With r²SCAN, we obtain for Ta$_3$Re$_4$Al (No. 139) a net magnetic moment μ of 0.00 μB per atom.
Calculations on MgV$_2$O$_4$(OH)$_2$ (No. 62) with r²SCAN yield a calculated E$_{gap}$ of 0.65 eV.
With r2SCAN+rVV10, we obtain for TcB3O8 (P2_12_12_1) a calculated E$_{gap}$ of 2.85 eV.
With r²SCAN, we obtain for lithium iridate (No. 11) a ΔE$_f$ of -1.55 eV/atom.